{"compound": "trigonal Cu3Ni4Co3", "space_group": "P3m1, no. 156", "system": "-2% biaxial strain parallel to (0001)", "method": "r2SCAN meta-GGA", "calculated band gap [eV]": 0.00}
{"compound": "monoclinic VTaO5", "space_group": "Pm, no. 6", "system": "external pressure of 20 GPa", "method": "GW (G0W0 from PBE)", "calculated band gap [eV]": 2.51}